DFT results

wurtzite GaN (P6_3mc) was studied in HSE06@PBE, where its calculated smallest valence-to-conduction band gap at the same k-point equals 2.929 eV. Measurements on GaN (P63mc) find a band gap of 3.39 eV (300 K).
The (110) facet of lithium fluoride LiF (Fm-3m) (4.3 Å film) was studied in PBE, where its calculated smallest valence-to-conduction band gap at the same k-point equals 5.658 eV. When bulk LiF (NaCl structure, Fm-3m) is measured, the band gap is 13.6 eV.
Within PBE, the Al2GaAsSb2(11-20) surface (P3m1) (8.6 Å film) is found to have a calculated smallest valence-to-conduction band gap at the same k-point of 1.174 eV.
Within LDA, NaCO2 (P2_1/c) is found to have a calculated smallest valence-to-conduction band gap at the same k-point of 3.298 eV.
the ordered Ga0.2Al0.8P(100) surface (Imm2) (3.9 Å film) was studied in HSE06@PBE, where its calculated smallest valence-to-conduction band gap at the same k-point equals 2.980 eV.
Within HSE06, phenacite-type Ge3N4 is found to have a calculated smallest valence-to-conduction band gap at the same k-point of 3.238 eV.
Within HSE06, a (11-20) thin film of ordered In0.5Al0.5N (about 8 Å thick (on the ordered crystal's own axes), with Sc for the outermost In) is found to have a calculated smallest valence-to-conduction band gap at the same k-point of 2.713 eV.
Within HSE06@PBE, the rutile HfO2(001) surface (4.8 Å film) is found to have a calculated smallest valence-to-conduction band gap at the same k-point of 4.116 eV. As measured, bulk HfO2 (phase not stated) has a smallest direct gap of 5.9 eV.
The (11-20) surface of Ge2TeSe (R3m) (10.1 Å film) was studied in HSE06, where its calculated smallest valence-to-conduction band gap at the same k-point equals 1.038 eV.
Within HSE06+D3(BJ)-ATM, the (10-10) surface of wurtzite AlN (P63mc) (16.2 Å film) is found to have a calculated smallest valence-to-conduction band gap at the same k-point of 4.093 eV. When bulk AlN (wurtzite, P63mc) is measured, the band gap is 6.2 eV (300 K, direct).
The (11-20) facet of cadmium mercury zinc selenide CdHgZnSe3 (P3m1) (6.4 Å film) was studied in HSE06, where its calculated smallest valence-to-conduction band gap at the same k-point equals 2.071 eV.
The (010) facet of sodium lithium rhodium oxide Na2LiRh3O6 (C2/m) (14.1 Å film) was studied in revPBE (remark: doubtful: the gap is so narrow that the bands may be crossed or inverted), where its calculated smallest valence-to-conduction band gap at the same k-point equals 0.092 eV.
A 2D sheet of CdI2-type MgI2 (P-3m1) (1 layer) was studied in HSE06+D3(BJ), where its calculated smallest valence-to-conduction band gap at the same k-point equals 5.085 eV.
The (110) surface of NaI (Fm-3m) (6.8 Å film) was studied in HSEsol, where its calculated smallest valence-to-conduction band gap at the same k-point equals 3.932 eV. When bulk NaI (Fm-3m) is measured, the band gap is 5.9 eV (300 K, Tl-activated scintillator).
The (110) surface of vacancy-ordered double perovskite Cs2SnCl6 (Fm-3m) (11.0 Å film) was studied in vdW-DF-cx, where its calculated smallest valence-to-conduction band gap at the same k-point equals 2.601 eV. When bulk Cs2SnCl6 (vacancy-ordered double perovskite, Fm-3m) is measured, the band gap is 3.9 eV.
the Li4NH(001) surface (I4_1/a) (7.4 Å film) was studied in PBEsol, where its calculated smallest valence-to-conduction band gap at the same k-point equals 1.211 eV.